Computed values

amorphous mixed oxide of indium, gallium and zinc in the atomic proportions 1:1:2, In atom (neighbours O at 2.12, 2.12, 2.31 and 2.32 Å; nearest metal Zn at 3.01 Å; 1.96 Å from the defect) with the most spin in its sphere at an O vacancy holding one H (charge 0; as H on metal; the missing O was bonded to 2 In and 2 Zn; nearest metals In at 2.0 Å, Zn at 2.1 Å, In at 2.2 Å, Zn at 2.2 Å and Zn at 3.5 Å) by LAK on r2SCAN geometries (remark: a learned potential made the glass; this form is never the stable one in HSE06) → atomic s spin population ρ$_s$ in the PAW sphere 0.195 electrons, on-site p spin magnetisation within the PAW radius 0.105 electrons, d spin density integrated over the atom's PAW sphere -0.007 electrons
gallium zinc oxide (amorphous, 2 Ga per 1 Zn), O atom (neighbours Ga at 1.81 Å (which has 3 O), Zn at 1.92 Å (4 O), Zn at 1.95 Å (4 O); 2.14 Å from the defect) at an O vacancy (charge +1; the missing O was bonded to 2 Ga and 1 Zn; nearest metals Ga at 1.7 Å, Ga at 1.8 Å, Zn at 2.1 Å, Zn at 3.1 Å and Ga at 3.3 Å) by HSE06 on r2SCAN geometries (remark: a learned potential made the glass; this form is never the stable one in HSE06) → atomic s spin population ρ$_s$ in the PAW sphere 0.008 electrons, on-site p spin magnetisation within the PAW radius 0.078 electrons